Formula; Space group; Case; Theory; Remark; Result
Ga7P4As2Sb; R3m; -; SG4; -; calculated gap between the highest occupied and lowest unoccupied levels 0.000 eV
SrCu2B2O6; I4/mcm; Sb_Cu, 1 out of 8; HSE06; not the ground state; "calculated gap between the highest occupied and lowest unoccupied levels 0.000 eV; total spin magnetic moment of the cell 6 μ_B; largest local magnetic moment (spin contribution) 0.732 μ_B"
Sn6SiO8; F-43m; Bi_Si, 1 out of 4; SCAN+rVV10; -; calculated gap between the highest occupied and lowest unoccupied levels 0.000 eV
chalcopyrite silver gallium selenide; -; Mo_Ga, 1 out of 10; HSE06; -; "calculated gap between the highest occupied and lowest unoccupied levels 0.609 eV; total spin magnetic moment of the cell 1 μ_B; largest local magnetic moment (spin contribution) 0.816 μ_B"
wurtz-stannite copper cadmium tin sulfide; -; -; PBEsol; -; calculated gap between the highest occupied and lowest unoccupied levels 0.000 eV
In4N3P; Pm; -; HSE06; -; calculated gap between the highest occupied and lowest unoccupied levels 0.068 eV
NaAuI4O12; P1; Ge_I (site 2 of 4), 1 out of 8; vdW-DF-C09; -; calculated gap between the highest occupied and lowest unoccupied levels 0.342 eV
ordered ZnSe0.375Te0.625; P3m1; Cl_Te (site 5 of 5), 1 out of 15; HSE06; -; calculated gap between the highest occupied and lowest unoccupied levels 0.000 eV
ZrNbO4F; P2221; Cl_O (next to 1 Nb), 1 out of 16; PBEsol; -; calculated gap between the highest occupied and lowest unoccupied levels 0.000 eV
cubic hafnium(IV) nitride; I-43d; Mo_Hf, 1 out of 12; TPSSh; -; calculated gap between the highest occupied and lowest unoccupied levels 0.488 eV
Ti3SiO8; Pm; V_O^{×} (site 3 of 8), supercell size: 24 atoms; LDA+U; -; calculated gap between the highest occupied and lowest unoccupied levels 1.607 eV
ZrSn2S4Se2; C2/m; -; rVV10; -; calculated gap between the highest occupied and lowest unoccupied levels 0.083 eV